Computed values

1. GaAl2As3 in Imm2: GGA-PBE density 4.091 g cm⁻³, average nearest-neighbour interatomic distance 2.481 angstrom, lattice parameter along the a axis 4.057 angstrom, b lattice parameter 12.17 angstrom, c 5.731 angstrom, avg. distance from As to its 4 NNs 2.483 angstrom
2. V12SnGeSi2 in Fm-3: GGA-PBE density 6.518 g cm⁻³, average nearest-neighbour interatomic distance 2.392 angstrom, lattice parameter along the a axis 9.565 angstrom, avg. distance from Ge to its 12 NNs 2.636 angstrom, avg. distance from Sn to its 12 NNs 2.755 angstrom
3. AlNi5 in C2/m: GGA-PBE density 7.939 g cm⁻³, average nearest-neighbour interatomic distance 2.498 angstrom, lattice parameter along the a axis 4.338 angstrom, b lattice parameter 7.561 angstrom, c 4.329 angstrom, β angle of the conventional unit cell 109.2 °
4. cubic Si3Sn5 in P-43m, No. 215: GGA-PBE density 4.693 g cm⁻³, average nearest-neighbour interatomic distance 2.674 angstrom, lattice parameter along the a axis 6.213 angstrom, avg. distance from Si to its 4 NNs 2.656 angstrom, avg. distance from Sn to its 4 NNs 2.713 angstrom
5. monoclinic Al2As3Ga4P3 in Cm, No. 8: GGA-PBE density 4.054 g cm⁻³, average nearest-neighbour interatomic distance 2.413 angstrom, lattice parameter along the a axis 6.864 angstrom, b lattice parameter 11.89 angstrom, c 6.530 angstrom, β angle of the conventional unit cell 90.00 °
6. orthorhombic AlO3Sc in Imma, No. 74: r²SCAN density 4.197 g cm⁻³, average nearest-neighbour interatomic distance 1.914 angstrom, lattice parameter along the a axis 5.120 angstrom, b lattice parameter 7.393 angstrom, c 5.015 angstrom, avg. distance from Sc to its 5 NNs 2.134 angstrom; vs experiment: AlO3Sc (perovskite, Pnma): density 4.28 g/cm³
7. MgGeAs2 in I-42d: GGA-PBE density 4.011 g cm⁻³, average nearest-neighbour interatomic distance 2.514 angstrom, lattice parameter along the a axis 6.020 angstrom, c 11.28 angstrom, avg. distance from Mg to its 4 NNs 2.637 angstrom
8. monoclinic Al3GaIn2P6 in Cm, No. 8: GGA-PBEsol density 3.575 g cm⁻³, average nearest-neighbour interatomic distance 2.385 angstrom, lattice parameter along the a axis 6.857 angstrom, b lattice parameter 11.88 angstrom, c 6.847 angstrom, β angle of the conventional unit cell 109.5 °
9. monoclinic NbP4Ta3 in C2, No. 5: GGA-PBEsol density 10.19 g cm⁻³, average nearest-neighbour interatomic distance 2.512 angstrom, lattice parameter along the a axis 4.683 angstrom, b lattice parameter 11.29 angstrom, c 4.683 angstrom, β angle of the conventional unit cell 90.08 °
10. rhombohedral Al6Ca3O13Sr in R3m, No. 160: GGA-PBEsol density 2.760 g cm⁻³, average nearest-neighbour interatomic distance 1.875 angstrom, lattice parameter along the a axis 12.47 angstrom, c 7.739 angstrom, avg. distance from Ca to its 4 NNs 2.275 angstrom, avg. distance from Sr to its 4 NNs 2.397 angstrom
11. monoclinic AlAs6BGa2In2 in Cm, No. 8: GGA-PBEsol density 5.235 g cm⁻³, average nearest-neighbour interatomic distance 2.359 angstrom, lattice parameter along the a axis 13.17 angstrom, b lattice parameter 3.972 angstrom, c 11.48 angstrom, β angle of the conventional unit cell 115.3 °
12. Mn2SbAs in P-6m2: GGA-PBE density 7.060 g cm⁻³, average nearest-neighbour interatomic distance 2.599 angstrom, avg. distance from Sb to its 6 NNs 2.691 angstrom, avg. distance from As to its 6 NNs 2.568 angstrom
13. monoclinic Pb3SSe4Sn2 in Cm, No. 8: r²SCAN density 7.068 g cm⁻³, average nearest-neighbour interatomic distance 2.898 angstrom, lattice parameter along the a axis 14.22 angstrom, b lattice parameter 4.290 angstrom, c 10.69 angstrom, β angle of the conventional unit cell 119.6 °
14. monoclinic Cs2KRbS6 in Cm, No. 8: GGA-PBEsol density 3.197 g cm⁻³, average nearest-neighbour interatomic distance 2.569 angstrom, lattice parameter along the a axis 10.24 angstrom, b lattice parameter 7.630 angstrom, c 7.749 angstrom, β angle of the conventional unit cell 90.32 °
15. tetragonal BrClCs2 in P4/mmm, No. 123: GGA-PBEsol density 4.379 g cm⁻³, average nearest-neighbour interatomic distance 3.607 angstrom, avg. distance from Br to its 8 NNs 3.607 angstrom, avg. distance from Cl to its 8 NNs 3.607 angstrom
16. monoclinic Cd4MgTe6Zn in Cm, No. 8: GGA-PBEsol density 5.482 g cm⁻³, average nearest-neighbour interatomic distance 2.727 angstrom, lattice parameter along the a axis 7.845 angstrom, b lattice parameter 13.60 angstrom, c 7.849 angstrom, β angle of the conventional unit cell 109.2 °
17. triclinic CGe2Si8Sn in P1, No. 1: GGA-PBEsol density 3.584 g cm⁻³, average nearest-neighbour interatomic distance 2.200 angstrom, lattice parameter along the a axis 6.545 angstrom, b lattice parameter 6.554 angstrom, c 6.589 angstrom, avg. distance from Sn to its 4 NNs 2.514 angstrom
18. orthorhombic CdSSeZn in I2_12_12_1, No. 24: GGA-PBE density 4.853 g cm⁻³, average nearest-neighbour interatomic distance 2.458 angstrom, lattice parameter along the a axis 5.792 angstrom, b lattice parameter 5.803 angstrom, c 11.76 angstrom, avg. distance from S to its 4 NNs 2.473 angstrom
19. cubic Ge5Si3 in P-43m, No. 215: GGA-PBEsol density 4.257 g cm⁻³, average nearest-neighbour interatomic distance 2.415 angstrom, lattice parameter along the a axis 5.588 angstrom, avg. distance from Si to its 4 NNs 2.411 angstrom, avg. distance from Ge to its 4 NNs 2.425 angstrom
20. monoclinic AlGaIn2S2Se2 in Pm, No. 6: PBE+D3(BJ) density 4.510 g cm⁻³, average nearest-neighbour interatomic distance 2.476 angstrom, lattice parameter along the a axis 6.599 angstrom, b lattice parameter 3.806 angstrom, c 16.08 angstrom, β angle of the conventional unit cell 90.00 °
21. antiperovskite Ca3PbO in Pm-3m: GGA-PBEsol density 5.140 g cm⁻³, average nearest-neighbour interatomic distance 2.602 angstrom, lattice parameter along the a axis 4.805 angstrom, avg. distance from Ca to its 2 NNs 2.403 angstrom; vs experiment: a = 4.847 Å (antiperovskite)
22. rhombohedral CGeSi6 in R3, No. 146: GGA-PBE density 3.198 g cm⁻³, average nearest-neighbour interatomic distance 2.135 angstrom, avg. distance from Ge to its 4 NNs 2.281 angstrom, avg. distance from C to its 4 NNs 2.015 angstrom
23. LaZnPt4 in Cmmm: GGA-PBEsol density 15.23 g cm⁻³, average nearest-neighbour interatomic distance 2.688 angstrom, lattice parameter along the a axis 5.469 angstrom, b lattice parameter 8.914 angstrom, c 4.405 angstrom, avg. distance from Zn to its 6 NNs 2.627 angstrom
24. cubic Pd3PtSb4Sc4 in P-43m, No. 215: GGA-PBEsol density 7.855 g cm⁻³, average nearest-neighbour interatomic distance 2.721 angstrom, lattice parameter along the a axis 6.297 angstrom, avg. distance from Pd to its 8 NNs 2.726 angstrom, avg. distance from Pt to its 8 NNs 2.729 angstrom
25. orthorhombic Co2Sc2SiSn in Fmm2, No. 42: GGA-PBE density 6.009 g cm⁻³, average nearest-neighbour interatomic distance 2.549 angstrom, lattice parameter along the a axis 5.315 angstrom, b lattice parameter 8.113 angstrom, c 9.089 angstrom, avg. distance from Sn to its 4 NNs 2.599 angstrom
26. orthorhombic Hf5Si8Ta3 in Pmm2, No. 25: GGA-PBE density 10.03 g cm⁻³, average nearest-neighbour interatomic distance 2.647 angstrom, lattice parameter along the a axis 3.765 angstrom, b lattice parameter 7.432 angstrom, c 9.825 angstrom, avg. distance from Hf to its 12 NNs 2.989 angstrom
27. SnPb2Si3Ge6 in Cm: GGA-PBEsol density 5.715 g cm⁻³, average nearest-neighbour interatomic distance 2.494 angstrom, lattice parameter along the a axis 13.77 angstrom, b lattice parameter 4.146 angstrom, c 11.85 angstrom, β angle of the conventional unit cell 115.2 °
28. Ag3Cu2AuIn2 in Pmm2: GGA-PBEsol density 10.75 g cm⁻³, lattice parameter along the a axis 2.978 angstrom, avg. distance from Au to its 10 NNs 2.812 angstrom
29. Fe5NiC2 in C2: GGA-PBEsol density 7.865 g cm⁻³, average nearest-neighbour interatomic distance 1.876 angstrom, lattice parameter along the a axis 7.799 angstrom, b lattice parameter 4.573 angstrom, c 4.969 angstrom, β angle of the conventional unit cell 120.4 °
30. InGa2Al2Sb2As3 in Cm: GGA-PBE density 4.745 g cm⁻³, average nearest-neighbour interatomic distance 2.545 angstrom, lattice parameter along the a axis 14.11 angstrom, b lattice parameter 4.260 angstrom, c 10.38 angstrom, β angle of the conventional unit cell 119.4 °
31. Al5InSbAs4P in Cm: GGA-PBEsol density 4.027 g cm⁻³, average nearest-neighbour interatomic distance 2.450 angstrom, lattice parameter along the a axis 7.043 angstrom, b lattice parameter 12.24 angstrom, c 6.719 angstrom, β angle of the conventional unit cell 90.16 °
32. monoclinic HgMg5SSe2Te3 in Cm, No. 8: GGA-PBEsol density 4.248 g cm⁻³, average nearest-neighbour interatomic distance 2.596 angstrom, lattice parameter along the a axis 16.09 angstrom, b lattice parameter 4.370 angstrom, c 10.31 angstrom, β angle of the conventional unit cell 105.2 °